NiCuAl₂ [P4/mmm, tetragonal], (001) biaxial strain, ε∥ = +4.5%, ε⊥ = 0 by PBE -> lowest optical phonon at the zone centre (negative if imaginary) 114.0 cm⁻¹
Cs₂SnBr₆ (cesium hexabromostannate) [Fm3̄m, cubic] by r²SCAN -> lowest optical phonon at the zone centre (negative if imaginary) 32.67 cm⁻¹
Ga₇P₃Sb₄ [R3m, rhombohedral] by PET-OMat-S (machine-learned potential) -> lowest optical phonon at the zone centre (negative if imaginary) 28.46 cm⁻¹
CrTaS₄ [Cmmm, orthorhombic] by SevenNet-l3i5 (machine-learned potential) -> lowest optical phonon at the zone centre (negative if imaginary) -64.72 cm⁻¹
Si₂GeN₄ [P2₁/m, monoclinic], under uniaxial strain of -2% in the [010] direction by PET-OMAD-S+D3(BJ) (machine-learned potential) -> lowest optical phonon at the zone centre (negative if imaginary) 128.7 cm⁻¹
B2 PdAl [Pm3̄m, cubic], (110) biaxial strain, ε∥ = +1%, ε⊥ = 0 by PBE -> lowest optical phonon at the zone centre (negative if imaginary) 204.9 cm⁻¹
BaLi₄La [F4̄3m, cubic] by PET-MAD-S 1.6 (machine-learned potential) -> lowest optical phonon at the zone centre (negative if imaginary) 70.70 cm⁻¹
Ga₂AlAs₃ [Imm2, orthorhombic], under uniaxial strain of -1.6% in the [010] direction by PBEsol -> lowest optical phonon at the zone centre (negative if imaginary) 73.12 cm⁻¹
Sn₂GeSi [P3m1, trigonal] by PET-OMAD-S (machine-learned potential) -> lowest optical phonon at the zone centre (negative if imaginary) 41.90 cm⁻¹
TaWS4, sheet, +4.5% biaxial strain in its plane by r²SCAN -> lowest optical phonon at the zone centre (negative if imaginary) 110.2 cm⁻¹
wurtzite GaP [P63mc] by WC -> lowest optical phonon at the zone centre (negative if imaginary) 72.15 cm⁻¹
Al5P3As2 [R3m] by PET-MAD-S 1.6 (machine-learned potential) -> lowest optical phonon at the zone centre (negative if imaginary) 61.62 cm⁻¹
W₂TeO₉ [Cmmm, orthorhombic] by MACE-MPA-0 (machine-learned potential) -> lowest optical phonon at the zone centre (negative if imaginary) -28.98 cm⁻¹
Fe₆CoNi [Amm2, orthorhombic] by EAM (force field) -> lowest optical phonon at the zone centre (negative if imaginary) 98.85 cm⁻¹
α-cristobalite SiO2 [P41212], +1.5% shear strain between [110] and [001] by non-SCC DFTB (tight binding) -> lowest optical phonon at the zone centre (negative if imaginary) 31.20 cm⁻¹
B2 cobalt aluminide [Pm3̄m, cubic], +2.25% uniaxial deformation along [001], cell otherwise fixed by PET-MAD-S 1.6 (machine-learned potential) -> lowest optical phonon at the zone centre (negative if imaginary) 339.5 cm⁻¹
Tl₂Ga₂Se₃Te [P3m1, trigonal] by SevenNet-0+D3(BJ) (machine-learned potential) -> lowest optical phonon at the zone centre (negative if imaginary) 11.97 cm⁻¹
ZrSe2, sheet by PW91 -> lowest optical phonon at the zone centre (negative if imaginary) 96.60 cm⁻¹
MgTiO₃ (magnesium titanate) [C2/m, monoclinic], +3% (001) biaxial strain by PBEsol -> lowest optical phonon at the zone centre (negative if imaginary) 86.09 cm⁻¹
YAlO₃ (yttrium orthoaluminate) [R3m, rhombohedral] by MACE-MPA-0+D3(BJ) (machine-learned potential) -> lowest optical phonon at the zone centre (negative if imaginary) -70.59 cm⁻¹
B2 PdLi, +1% (001) biaxial strain by PET-OMAD-S (machine-learned potential) -> lowest optical phonon at the zone centre (negative if imaginary) 379.5 cm⁻¹
ScSnSe₂I [I4̄m2, tetragonal] by PBE -> lowest optical phonon at the zone centre (negative if imaginary) 27.02 cm⁻¹
Zr₂SiN₄ [Pm, monoclinic] by SevenNet-l3i5+D3(BJ) (machine-learned potential) (remark: doubtful: it relaxed to a cell whose proportions differ from the given one's by over 8%) -> lowest optical phonon at the zone centre (negative if imaginary) 59.64 cm⁻¹
Zr₃NiSi₄ [Pm, monoclinic] by SevenNet-0 (machine-learned potential) -> lowest optical phonon at the zone centre (negative if imaginary) 88.85 cm⁻¹
Lu₄GaNbO₁₀ [Cc, monoclinic] by SevenNet-0+D3(BJ) (machine-learned potential) -> lowest optical phonon at the zone centre (negative if imaginary) 48.13 cm⁻¹
YInN2 [P4/nmm] by PBE -> lowest optical phonon at the zone centre (negative if imaginary) 89.22 cm⁻¹
AlBP₂ [R3m, rhombohedral] by PBEsol -> lowest optical phonon at the zone centre (negative if imaginary) 128.9 cm⁻¹
InGaS3 [R3c], +3% biaxial strain in the (0001) plane, other dimensions held by PBEsol -> lowest optical phonon at the zone centre (negative if imaginary) 59.07 cm⁻¹
spinel CdSc₂S₄ by PBEsol -> lowest optical phonon at the zone centre (negative if imaginary) 82.17 cm⁻¹, birefringence (extraordinary less ordinary index) 0.000
Tl₃AsO₃ [R3m, rhombohedral] by PBEsol -> lowest optical phonon at the zone centre (negative if imaginary) 16.04 cm⁻¹, mean electronic relative permittivity 7.838, long-wavelength refractive index (mean over directions) 2.800
NiSi₃P₄ [I4̄2m, tetragonal], under 4 GPa by MACE-MPA-0 (machine-learned potential) -> lowest optical phonon at the zone centre (negative if imaginary) 101.8 cm⁻¹
GeGa₂Te₄ [I4̄m2, tetragonal] by LDA -> lowest optical phonon at the zone centre (negative if imaginary) -43.79 cm⁻¹